free pair of neutral technetium and rhenium atoms, lowest electronic state found, positive if the Re end is positive by scalar-relativistic r²SCAN -> dipole moment at a separation of 0.35 Å 2.49 D, dipole moment at a separation of 0.4 Å -0.99 D, dipole moment at a separation of 0.45 Å -2.97 D, dipole moment at a separation of 0.5 Å -0.15 D, dipole moment at a separation of 0.6 Å -3.18 D, dipole moment at a separation of 0.7 Å 0.62 D
gaseous Pt(N(CH3)2)(CH3)2Cp by ωB97X-D3(BJ) -> permanent electric dipole moment (μ) 2.41 D
gaseous Co(tmeda)(C4H14NSi2)2 (C4H14NSi2 has SMILES C[SiH](C)[N-][SiH](C)C), from the crystal with space group P21/c, 4 formula units per primitive cell by rev-vdW-DF2 -> net dipole moment 6.09 D, average cobalt–nitrogen bond length 2.064 Å
gaseous Ta(CH3O)4I by ωB97X-D3(BJ) -> permanent electric dipole moment (μ) 2.68 D
gaseous Sc(CH3O)CpCl by ωB97X-D3(BJ) -> permanent electric dipole moment (μ) 3.81 D
gaseous GeH3OC(CH3)(O) by ωB97X-D3(BJ) -> permanent electric dipole moment (μ) 1.56 D
gaseous In(OH)Cl2 by ωB97X-D3(BJ) -> permanent electric dipole moment (μ) 1.40 D
gaseous MoH(SiH3NC(CH3)3)((CH3)3CN)Cl2 by ωB97X-D3(BJ) -> permanent electric dipole moment (μ) 5.42 D
gaseous SrC18H40N6, the monomer of Sr2(iPr-guan)4, from the crystal with space group P-1, 2 formula units per primitive cell by rev-vdW-DF2 -> net dipole moment 1.00 D
gaseous RhH(C2H4)2(GeH3)(acac), acac: acetylacetonate by ωB97X-D3(BJ) (remark: a species has a lower, rearranged form) -> permanent electric dipole moment (μ) 2.92 D
gaseous Mo((CH3)3CN)2(HCOO)Cl by ωB97X-D3(BJ) -> permanent electric dipole moment (μ) 4.57 D
gaseous Ti(C12H28N2Si2)2 (C12H28N2Si2 has SMILES C[Si](C)(C)[N-]C1CCCCC1[N-][Si](C)(C)C), from the crystal with space group P31, 3 formula units per primitive cell, hypothetical packing copied from the Zr analogue by rev-vdW-DF2 -> net dipole moment 0.00 D, average titanium–nitrogen bond length 1.930 Å